DFT results

Calculations on [B(C3H3O4)(OH)2(H2O)]⁰(aq) (tetrahedral, singlet, ligand bound by 1 carboxyl O, protonated at carboxyl O; ligand, in any protonation state: malonate) with B3LYP-D4/C-PCM with 12 explicit outer waters yield a mean bond length from B to the ligand's carboxyl O of 1.514 Å, a mean bond length from B to hydroxide of 1.434 Å, a mean bond length from B to water of 1.535 Å, a number of hydrogen bonds donated to the outer waters of 3 and a number of hydrogen bonds accepted from the outer waters of 5.